HfN2Sc (R-3m) was studied in r²SCAN, where its crystal density equals 9.11 g/cc, its E_hull (compound itself excluded from the hull) equals -4 meV/atom, its E_coh per atom equals 7.13 eV per atom and its density of states at the Fermi energy equals 0.22 per eV per atom.
Al2AsBi3GaIn (Cm) was studied in r²SCAN, where its crystal density equals 6.30 g/cc, its E_hull (compound itself excluded from the hull) equals 64 meV/atom, its E_coh per atom equals 2.89 eV per atom and its density of states at the Fermi energy equals 0.00 per eV per atom.
Within r²SCAN, W2RhIr (Pmm2) is found to have a crystal density of 18.67 g/cc, an E_hull (compound itself excluded from the hull) of 24 meV/atom, an E_coh per atom of 7.35 eV per atom and a density of states at the Fermi energy of 0.64 per eV per atom.
Within r²SCAN, Fe4MgZr (F-43m) is found to have a crystal density of 6.49 g/cc, an E_hull (compound itself excluded from the hull) of 71 meV/atom, an E_coh per atom of 4.38 eV per atom and a density of states at the Fermi energy of 1.10 per eV per atom.